HSE06 gives Al₂GaScN₄ (Cm, No. 8) (under uniaxial strain of -3% in the [001] direction) a calculated band gap of 4.44 eV.